First-principles data

## Mo2V3NbSi4 (space group Amm2)
GGA-PBEsol results
density of states within about 0.4 eV of the Fermi level: 0.784 states/eV per atom
energy of mixing from Nb2MoSi2 and V2MoSi2 in the P4/mbm structure: 16.86 meV/atom

## NbNaRb2OF5 (space group I4mm), neutral vacancy on the fluorine sublattice (4-fold site), 30-atom host supercell
WC results
remark: doubtful: the average over energy may be far from the value at the Fermi level itself, and can even change the other way
density of states within about 0.4 eV of the Fermi level: 0.366 states/eV per atom

## Mg12In3Bi (space group P4/mmm)
optB86b-vdW results
remark: doubtful
density of states within about 0.4 eV of the Fermi level: 0.385 states/eV per atom

## CuAuYMg (space group F-43m)
r²SCAN results
density of states within about 0.4 eV of the Fermi level: 0.567 states/eV per atom

## Cu2ZnPbSe4 (space group Fmm2)
r²SCAN results
density of states within about 0.4 eV of the Fermi level: 0.351 states/eV per atom

## MnCo2Ge (space group Fm-3m), Ni substituting for Mn, 1 in 8
r2SCAN+rVV10 results
density of states within about 0.4 eV of the Fermi level: 0.343 states/eV per atom
spin polarisation near the Fermi level: 54.56 %
net spin moment of the cell: 39.04 μB
largest spin moment on one atom: 3.267 μB

## AlCu2Y3 (space group P4/mmm), neutral copper antisite on the aluminum site, 24-atom host supercell
HSE results
density of states within about 0.4 eV of the Fermi level: 0.544 states/eV per atom

## Tl9Pd13 (space group P-3m1)
DFT-LDA results
density of states within about 0.4 eV of the Fermi level: 0.378 states/eV per atom

## Al2LaCaSi2 (space group P-3m1)
GGA-PBEsol results
density of states within about 0.4 eV of the Fermi level: 0.442 states/eV per atom

## In2LaMg6 (space group P4/mmm)
r²SCAN results
density of states within about 0.4 eV of the Fermi level: 0.366 states/eV per atom

## In5CuNi6 (space group P-6m2), substitutional palladium on the nickel site, substitution level 1/18
BEEF-vdW results
density of states within about 0.4 eV of the Fermi level: 0.544 states/eV per atom

## PtBa6Sb2 (space group P31m), substitutional lead on the antimony site, substitution level 1/6
HSE results
density of states within about 0.4 eV of the Fermi level: 0.711 states/eV per atom